DFT-PBEsol gives diffusion of the pair of substitutional Cl and a vacancy on N sites along the (11-22) twin boundary in WC-type TaN (remark: not checked against measurements; not relaxed in its magnetic state) an energy of the defect at the boundary minus that of the same defect in bulk TaN of -5.01 eV.